First-principles data

Crystal  Symmetry  Case  Method  Result
URh2Si2  P4/nmm, No. 129  -  DFT (LDA)  reflectance R at λ = 589 nm 57.89 %; n(589 nm) 2.908; extinction coefficient at 589 nm 3.514; n(193 nm) 2.033; extinction coefficient at 193 nm 1.878
Ag2SiS3  P21/c, No. 14  -  DFT-HSE06  calculated bandgap 2.6 eV
Zn4S3Te  R3m  -  PBE0  calculated direct band gap 1.842 eV
MgLiCuGeSTe3  P1  -  r2SCANh  photon energy at which the absorption coefficient reaches 10 μm⁻¹ 2.026 eV; reflectance R at λ = 589 nm 30.97 %; n(589 nm) 3.389; extinction coefficient at 589 nm 0.611; n(193 nm) 2.348; extinction coefficient at 193 nm 1.893
Pd6AuCu2Sn3  Pmmm, No. 47  under biaxial strain of -1.5% in the (010) plane  HSEsol+SOC  density of electronic states g(E) within roughly 0.4 eV on either side of the Fermi level 0.365 states/eV per atom
NbIrCoAl  P42/mmc, No. 131  -  DFT-r2SCAN  E_f -0.6 eV/atom
elpasolite Cs2NaSmCl6  -  -  SCAN+rVV10  cell volume per atom 31 Å³/atom
CdCu8  I4/mmm  -  SevenNet-l3i5 (machine-learned potential)  frequency of the lowest Γ-point optical mode (negative values denote imaginary frequencies) 101.8 cm-1